crystal & symmetry & system & theory & remark & result \\
\hline
gas-phase ion-pair formation e⁻ + SnF4(OMe2) → SnF3(OMe2)⁺ + F⁻ + e⁻ & - & - & ωB97M-V//ωB97X-D3(BJ) & not checked against measurements & thermodynamic threshold (T = 0 K) 9.13 eV \\
isolated neutral Br–Bi atom pair & - & lowest state identified, atoms colliding head-on, vs. initial relative kinetic energy & scalar-relativistic ωB97M-V & not checked against measurements; lacks spin-orbit coupling, which matters here & distance of closest approach r0 at E = 1 eV 2.029 angstrom; distance of closest approach r0 at E = 3 eV 1.941 angstrom; distance of closest approach r0 at E = 10 eV 1.763 angstrom; distance of closest approach r0 at E = 30 eV 1.529 angstrom; distance of closest approach r0 at E = 100 eV 1.231 angstrom \\
indium aluminum arsenide (In₃AlAs₄) & P4̄3m, No. 215 & substitutional W on the In site, ordered alloy, under the most favorable growth conditions for the defect, Δμ_W = 0 eV and Δμ_In = -0.54 eV relative to the elemental phases & r2SCAN+rVV10 with HSE06 band edges & not checked against measurements & formation energy in the +2 charge state with the Fermi level at the valence band maximum 1.88 eV; formation energy in the +1 charge state with the Fermi level at the valence band maximum 1.91 eV; formation energy ΔEf with the Fermi level at the center of the bandgap 2.43 eV \\
a-SiO₂ slab with 4.1 surface OH per nm² & - & reaction O-H* + Ta(NMe2)5 → O-Ta(NMe2)4* + HNMe2 (Ta(NMe2)5 = pentakis(dimethylamido)tantalum) at a full inhibitor layer of bis(dimethylamino)dimethylsilane (bound by SiMe2(NMe2)2 + H* → SiC4H12N* + C2H7N; 2.1 per nm²), less one molecule per cell,, in-plane cell area 1.45 nm² & r2SCAN+rVV10 & one patch of a glass that a learned potential made; the reference layer relaxed to a lower form; the slab has a lower form & H–N distance between the reacting atoms in the transition state 1.34 angstrom; Ta–O distance between the reacting atoms in the transition state 3.85 angstrom; O–H distance between the reacting atoms in the transition state 1.17 angstrom; Ta–N distance between the reacting atoms in the transition state 2.20 angstrom \\
Ta & Im-3m & (9 9 -2) surface, unreconstructed, vicinal to (110) & LDA on rescaled PBEsol geometries & not checked against measurements & workfunction 4.69 eV \\
a-Al₂O₃ slab with 7.2 surface OH per nm² & - & Mo(CO)6 adsorbed on a full inhibitor layer of methanesulfonic acid (bound by MeSO3H + OH* → CH3SO3* + H2O; 3.6 per nm²), in-plane cell area 1.11 nm² & optB88-vdW//r2SCAN+rVV10 & not checked against measurements; one patch of a glass that a learned potential made; the slab has a lower form & adsorption energy for molecular (undissociated) adsorption, negative if favorable -0.65 eV \\
amorphous In-Ga-Zn oxide (In:Ga:Zn = 3:1:2) & - & O atom (bonded to 2 In and 1 Zn; 2.85 Å from the defect) at an O vacancy (charge 0; the missing O was bonded to 1 In, 1 Ga and 2 Zn; nearest metals In at 1.4 Å, Zn at 1.8 Å, Zn at 2.6 Å, Ga at 3.0 Å and Ga at 3.6 Å) & LAK on r2SCAN geometries & such values missed their lab check; a learned potential made the glass & C_Q(¹⁷O) 5.27 MHz \\
vacant O site in amorphous In–Ga oxide (In:Ga = 1:1) & - & 180-atom cell, configuration 7 & HISS + transition-state theory with r2SCAN prefactors & a learned potential made the glass; not checked against measurements; corrected for the glass's own relaxation & log₁₀(D / cm² s⁻¹) in charge state +2 at 100 °C -23.4; log₁₀(D / cm² s⁻¹) in charge state +2 at 200 °C -19.0; log₁₀(D / cm² s⁻¹) in charge state +2 at 300 °C -16.2; log₁₀(D / cm² s⁻¹) in charge state +2 at 400 °C -14.3 \\
Ce-substituted Pca2₁ HfO₂, 6.25% of cation sites & - & (111)-oriented film at +3% biaxial strain, single Hf₃₀Ce₂O₆₄ special quasirandom structure & r2SCAN+rVV10 & - & Ce effective coordination number 6.6; d_mean(Ce), bond length 2.274 angstrom; Hf effective coordination number 6.5; d_mean(Hf), bond length 2.143 angstrom; O effective coordination number 3.3; d_mean(O), bond length 2.150 angstrom \\
superlattice of alternating (111) layers of perovskite SrTiO₃ and LaScO₃ & - & 1 and 1 cation planes in turn, stress-free, space group Pc, pseudocubic axes a ≤ b ≤ c & LDA & not checked against measurements; omits the quantum motion that keeps real SrTiO3 non-polar & mean polar off-centring of titanium along the a axis 0.010 angstrom; mean Ti polar displacement along the b axis 0.006 angstrom; mean polar off-centring of titanium along the c axis 0.006 angstrom \\
Rh & Fm3̄m, No. 225 & freestanding 0.66 nm (111) film, 3 atomic planes, ordered array of 8 H adatoms per nm² on the upper surface, at 300 K, current flow in the [12̄1] direction & r2SCAN & not checked against measurements; magnetic here, unlike the bulk, perhaps spuriously; functionals differ widely on its moments & ballistic electrical conductance per unit width with a rigid -0.2 eV shift of the Fermi level 15.5 G₀/nm; ballistic electrical conductance per unit width with a rigid -0.1 eV shift of the Fermi level 15.4 G₀/nm; ballistic electrical conductance per unit width with a rigid +0.1 eV shift of the Fermi level 14.8 G₀/nm; ballistic electrical conductance per unit width with a rigid +0.2 eV shift of the Fermi level 14.8 G₀/nm \\
a 4-atom Co cluster on θ-TaN(0001), with a full layer of NH in the places of the next N & - & lowest form found, unreacted with the surface & r2SCAN+rVV10 & this method missed its lab check; a lower flat form between the capping groups may have been missed; the program warned about an electronic state; the slab's magnetism may be an artefact; a cluster changed between flat and heaped in this method; its magnetic state differs between methods; an idealized termination; the reference is hcp Co, though this method puts fcc lower & E_form per atom (vs. bulk metal) 1.92 eV \\
step from TiBr₄* + H* to TiBr₃* + HBr* on the C49-TiSi₂(021) slab terminated by silicon (axes chosen so that b > c > a) & - & - & RPBE//rev-vdW-DF2 & probably too high; only an estimate, as no saddle converged & ETS − EIS, with the reactants adsorbed separately as the initial state 0.93 eV \\
amorphous InGaZnO₄ & - & In atom (with a share of the trapped electrons; neighbours O at 2.12, 2.13, 2.21 and 2.27 Å; nearest metal In at 2.83 Å; 1.78 Å from the defect) at an O vacancy holding one H (charge -1; as H on metal; the missing O was bonded to 3 In and 1 Ga; nearest metals In at 1.6 Å, In at 1.8 Å, In at 2.2 Å, Zn at 3.5 Å and Ga at 3.6 Å) & LAK on r2SCAN geometries & such values missed their lab check, which had only other elements; a learned potential made the glass; metals trap two of the electrons, and in HSE06 such forms are almost never as stable as charge +1 & ¹¹⁵In NQCC (C_Q) -123 MHz; EFG asymmetry parameter η 0.64 \\
gas-phase reaction Zr(NEtMe)4 → ZrH(NEtMe)3 + MeN=CHMe & - & - & PBE0-D3(BJ) & not checked against measurements; the saddle lies below the separated products & one-step activation enthalpy at 298 K 158.8 kJ mol⁻¹; ΔS^‡ for one step at 298 K, 1 bar -16 J/(mol K) \\
gaseous GaMe(AsH3) & - & name: (arsine)(methyl)gallium & CCSD(T)//ωB97X-D3(BJ) & not checked against measurements; more diffuse functions might bind the anion more; the ion is at best metastable & AEA 0.01 eV; anion vertical detachment energy 0.18 eV \\
perovskite BaTiO3 & - & (110) film at +2% biaxial strain, space group Cm, pseudocubic axes a ≤ b & PBEsol & not checked against measurements; the cell is polar, so this may be a frozen ferroelectric's response & polarization estimated from nominal ionic charges 28.9 μC/cm² \\
H/Si(100)-(2×1) (1 H on each dimer atom) & - & ordered monolayer of the alkene C13H27N (Si-H* + R-CH=CH2 → Si-CH2CH2R*, R = 11-aminoundecyl), grafting density 3.38 molecules/nm², 2 per simulation cell & BEEF-vdW on rev-vdW-DF2 geometries & this kind of calculation missed its lab check; such changes were mostly too negative & work function shift ΔΦ on coating (vacuum-level step, excluding band bending) -1.37 eV \\
a vacancy of W beside a vacancy of Se in free-standing monolayer 2H-WSe2 & - & - & HSE06 & such values missed their lab check & (0/-) charge transition level above the VBM 1.05 eV; (0/-) charge transition level below the CBM 1.03 eV; absolute (0/-1) transition level (vacuum level = 0) -4.43 eV \\
cubic diamond (C) & - & Pt at a substitutional site, net charge: -1, number of unpaired electrons: 3 & r2SCAN & - & distance between Pt and its 4 nearest C neighbours 1.88 angstrom; harmonic platinum–carbon stretch constant for the 4 closest carbon atoms 26.3 eV/Å² \\
molybdenum silicide (MoSi₂) & I4/mmm, No. 139 & C11b, compression ∥ [001], all other σij = 0 & r2SCAN & - & elastic modulus E in the small-strain limit 507 GPa \\
hafnium nitride (HfN) & Fm3̄m, No. 225 & random distribution of Cl on the N sublattice, concentration 12% on the nitrogen sublattice, 5.8 per 100 sites overall & PBEsol & - & shortest Cl–Cl distance 2.82 angstrom; shortest Cl–N distance 2.93 angstrom; shortest Cl–Hf distance 2.36 angstrom; shortest N–N distance 3.02 angstrom; shortest N–Hf distance 2.06 angstrom; shortest Hf–Hf distance 2.74 angstrom \\
amorphous phase of In-Ga-Zn-O with 4:1:1 cation stoichiometry & - & O atom (neighbours Ga at 1.85 Å (which has 4 O), Zn at 2.00 Å (5 O), In at 2.24 Å (5 O); 2.35 Å from the defect) at an O vacancy holding one H (charge 0; as H on metal; the missing O was bonded to 3 In and 1 Ga; nearest metals In at 1.8 Å, In at 1.9 Å, In at 2.5 Å, In at 3.3 Å and In at 3.4 Å) & r2SCAN & not checked against measurements; a learned potential made the glass; it may ionize in a larger cell; this form is never the stable one in HSE06 & ¹⁷O a_iso -59.2 MHz; smallest-magnitude principal value of the ¹⁷O hyperfine tensor -47.5 MHz; principal ¹⁷O hyperfine coupling constant of intermediate magnitude -47.7 MHz; principal ¹⁷O hyperfine coupling constant of largest magnitude -82.4 MHz \\
GaN(0001) surface with 3/4 ML OH and 1/4 ML H₂O atop Ga, after substitution of Cl for 1.0 OH per nm² & - & 1.05 nm² slab cell & HSE06//r2SCAN+rVV10 & the polar slab has an unscreened field; the starting surface has a lower form & VBM of the upper half of the slab vs. vacuum -7.27 eV; conduction band minimum of the slab's upper half relative to vacuum -3.05 eV \\